Calculated properties

hydroxylated monoclinic ZrO2(-111), with 4.5 bridging OH per nm², reaction O-H* + Hf(NMe2)4 → O-Hf(NMe2)3* + HNMe2 (first ligand exchange), 1.33 nm² cell / transition-state theory on rev-vdW-DF2//r²SCAN+rVV10 (remark: r2SCAN+rVV10 missed its lab check on barriers) / log10 of the rate constant in s⁻¹ from the adsorbed state at 100 °C: 11.0 / log10 of the rate constant in s⁻¹ from the adsorbed state at 200 °C: 11.4 / log10 of the rate constant in s⁻¹ from the adsorbed state at 300 °C: 11.7 / log10 of the rate constant in s⁻¹ from the adsorbed state at 400 °C: 11.9
amorphous InGaZnO4 surface at a coverage of 6.9 OH per nm², O atom (in AlClHO; bonded to H and Al, and to Zn of the surface) of the adsorbed product of the step O-AlMeCl* + H2O → O-AlCl(OH)* + CH4 (earlier: AlMe2Cl monomer binds at O-H and loses Me as CH4), coverage 0.86 × 10¹⁴ cm⁻² / PBEsol ΔSCF on r²SCAN+rVV10 geometries (remark: not checked against measurements; one small patch, and a learned potential made the glass; the surface is metastable, as it has a lower form; the product may have lower forms) / XPS chemical shift of O 1s vs. O bonded to 2 H in H2O(g): -2.75 eV
clean anatase TiO2(101) surface, reaction HfCl3* → HfCl2* + Cl* (further dissociation; following HfCl4 → HfCl3* + Cl*; the grafted Hf is bonded to three O of the surface), lateral cell area of 1.16 nm² / transition-state theory on r²SCAN+rVV10 (remark: not checked against measurements) / lg(k/s⁻¹) at 100 °C: 10.9 / lg(k/s⁻¹) at 200 °C: 11.2 / lg(k/s⁻¹) at 300 °C: 11.4 / lg(k/s⁻¹) at 400 °C: 11.5
an isolated pair of neutral Cd and Sb atoms, lowest electronic state found, positive if the Sb end is positive / scalar-relativistic r²SCAN / electric dipole moment at an internuclear distance of 2.4 Å: -3.25 D / electric dipole moment at an internuclear distance of 2.6 Å: -0.15 D / electric dipole moment at an internuclear distance of 2.8 Å: -0.39 D
amorphous In-Ga-O with In:Ga = 1:2, Ga atom (bonded to 6 O; 2.85 Å from the defect) at interstitial H (charge -1; as H on metal; nearest metals Ga at 1.8 Å, In at 1.9 Å, In at 2.7 Å, Ga at 2.9 Å and Ga at 3.4 Å) / r2SCAN (remark: not checked against measurements; a learned potential made the glass; usually not the lowest form at this charge; without the cell's charged background, about 0.2 eV higher per unit of positive charge; with the core hole its sign may differ) / initial-state chemical shift of the Ga 1s binding energy from its mean in the defect-free film: -0.07 eV / Ga 1s BE shift (initial state only, same atom, defective minus pristine): 0.03 eV
bare Ru(0001) slab, surface Ru atom (bonded to H and 9 Ru, and to S of the adsorbate; 0.1 Å above the adsorbate-free surface's top heavy atom; one of 2 alike) beside reacted H2S (split into S (on Ru) and 2 × H (on Ru)), coverage 0.99 × 10¹⁴ cm⁻² / r²SCAN+rVV10 (remark: other products may be lower) / bonded Ru–H distance: 1.84 Å / shortest Ru–Ru bond: 2.62 Å / maximum Ru–Ru bond length: 2.79 Å / Ru–S bond length to the adsorbate: 2.31 Å
the gas-phase dissociative ionization e⁻ + HMe-amd → Me-amd + H⁺ + 2 e⁻, parent molecule: N,N'-dimethylacetamidine / B2GP-PLYP-D3(BJ)//ωB97X-D3(BJ) (remark: this method's mean absolute error is over its lab check's limit) / minimum energy thermochemically required for the reaction at 0 K: 17.64 eV
bilayer of α-In2Se3-type Ga2S3 (fourfold side down) in AbBcA BaAcB stacking, registry given bottom first, anions in caps / optB86b-vdW (remark: not checked against measurements) / calculated band-gap energy: 0.38 eV
Si, strontium substitutional / HSE06 (remark: not converged with the cell's size) / (+/0) donor level above the valence band: 0.49 eV / (+/0) donor level below the conduction band: 0.65 eV / (0/-) acceptor level above the valence band: 0.76 eV / (0/-) acceptor level below the conduction band: 0.38 eV; vs measured: Si (Fd-3m): defect level below the conduction band 0.28 eV (for Sr, donor)
Sc-doped polar orthorhombic ZrO2 (Pca2₁) with Sc on 6.25% of cation sites and charge-compensating vacancies on 1.56% of O sites, -1% biaxially strained (001) film, disorder represented by a single Zr30Sc2O63 SQS, concerted polarization flip via Pbcm as the oxygens pass between cations from one side of their plane to the other / r²SCAN+rVV10 (remark: not checked against measurements) / polarization reversal barrier: 131.9 meV per formula unit / energy of the polarization-reversed state with respect to the starting state, for a fixed dopant arrangement: 1.4 meV per formula unit / switched charge density along c divided by two (P_s): 65.7 μC/cm2
β-Ga2O3 (space group C2/m), C on O's site next to a vacancy of O, charge -2, on the O site with 3 Ga at 1.84 to 1.94 Å and the O site with 4 Ga at 1.87 to 2.07 Å, atom: C with 4 Ga at 1.87 to 1.96 Å, part of the defect / r²SCAN ΔSCF (remark: such values missed their lab check; less sure, as charge may have moved towards the hole) / C 1s XPS chemical shift vs. interstitial C (q = +4): -11.65 eV / final-state contribution to the C 1s core-level shift relative to interstitial C in charge state +4: -1.34 eV
gaseous ZnEt2(PMe3)⁻, doublet, in loosely held pieces, anion of: diethyl(trimethylphosphine)zinc / ωB97X-D3(BJ) (remark: the ion is at best metastable) / ZPE: 6.570 eV